| compound | space group | theory | 450 nm reflectance [%] | 550 nm reflectance [%] | 633 nm reflectance [%] | 650 nm reflectance [%] |
|---|---|---|---|---|---|---|
| Co1 Ga2 V1 | No. 123 | DFT (r2SCAN) | 42 | 48 | 53 | 53 |
| Ag1 Ga1 Hg2 Se4 | No. 121 | r²SCAN+rVV10 | 26 | 34 | 31 | 31 |
| Fe2Co | Cmmm | DFT (r2SCAN) | 51 | 53 | 54 | 54 |
| Ag6 Au8 Pt1 | No. 148 | DFT (r2SCAN) | 49 | 62 | 69 | 70 |
| Ag1 Ca1 Ga2 Mg1 | No. 119 | DFT (r2SCAN) | 57 | 59 | 55 | 55 |
| ordered SrNi2Sn0.5Ge1.5 | No. 115 | DFT (r2SCAN) | 39 | 52 | 60 | 61 |
| K1 P2 Pd2 | No. 12 | DFT (r2SCAN) | 41 | 41 | 36 | 34 |
| SrNiSnAs | Cmcm | DFT (r2SCAN) | 42 | 50 | 48 | 48 |
| Ga1 Ir3 Sc4 | No. 123 | DFT (r2SCAN) | 32 | 43 | 57 | 60 |
| Nb2 Sn3 Zr3 | No. 193 | DFT (r2SCAN) | 44 | 50 | 56 | 56 |
| Ir1 Ni7 | No. 225 | DFT (r2SCAN) | 72 | 70 | 68 | 68 |
| Al5 Zn1 | No. 8 | DFT (r2SCAN) | 94 | 93 | 93 | 93 |
| Ag1 Mn1 O1 Te1 | No. 129 | DFT (r2SCAN) | 29 | 19 | 15 | 21 |
| Al3 Ta3 Ti2 | No. 47 | DFT (r2SCAN) | 50 | 54 | 57 | 58 |
| Ca2NiZn7 | P-4m2 | DFT (r2SCAN) | 70 | 72 | 75 | 76 |
| Y3Pt2 | P-3m1 | DFT (r2SCAN) | 30 | 49 | 53 | 54 |
| TaNb4Si3 | I4/mcm | DFT (r2SCAN) | 50 | 53 | 55 | 57 |
| Au2 Pt1 Zn8 | No. 12 | DFT (r2SCAN) | 57 | 69 | 76 | 77 |
| Cu2 P2 U1 | No. 164 | DFT (r2SCAN) | 46 | 44 | 45 | 45 |
| Ag5 Al5 Mg2 | No. 47 | DFT (r2SCAN) | 69 | 67 | 67 | 68 |
| LaAuSi | P63/mmc | DFT (r2SCAN) | 38 | 37 | 40 | 40 |
| TmTc2 | P63/mmc | DFT (r2SCAN) | 61 | 63 | 66 | 67 |
| Ta5Ni4As4 | I4/m | DFT (r2SCAN) | 50 | 51 | 52 | 52 |
| Ac1 Ge2 Ir3 | No. 191 | DFT (r2SCAN) | 42 | 60 | 63 | 64 |